crystal  space group  case  method  remark  change in total cell magnetization due to one vacancy [μB]
triclinic Fe2Co13  P-1  neutral Co vacancy  r²SCAN  -  -1.49
Hf2MoO6  P-1  neutral Mo vacancy  r2SCAN+U  -  -6
tetragonal SrRu2Sb2  I4/mmm  neutral Ru vacancy  r2SCAN+rVV10  -  0.00
monoclinic Hg2Cd3SeS4  Cm  neutral Cd vacancy  r2SCAN+rVV10  -  0.00
tetragonal Ag2CdSiTe4  I-42m  neutral Te vacancy  r2SCAN+rVV10  -  0.00
Cd4ZnTe5  I-4  neutral Zn vacancy  r2SCAN+rVV10  -  0.00
rhombohedral ScFe3Co8Ga4  R-3m  neutral Co vacancy  r²SCAN  -  0.68
monoclinic Y5Ir2O12  C2/m  neutral O vacancy  r²SCAN  -  0.00
hexagonal PrCd3P3  P6_3/mmc  neutral Cd vacancy  r²SCAN  4f moments left out  0.00
olivine-type NaErGeO4  -  neutral O vacancy  HSE06  4f moments left out  0.00
hexagonal Sc2HfTaN4  P-6m2  neutral N vacancy  r²SCAN  -  -2.94
orthorhombic BaFeF4  Cmc2_1  neutral Fe vacancy  r²SCAN  -  4.53
tetragonal PtAsBr  P4_2/mmc  neutral Br vacancy  r²SCAN  -  0.00
tetragonal Nb2VO6  P4_2/mnm  neutral O vacancy  r²SCAN  -  0.00
Ba3Lu2O6  Cmce  neutral Lu vacancy  r²SCAN  -  1
tetragonal Sr2AlO4  I4/mmm  neutral O vacancy  r²SCAN  -  -1.99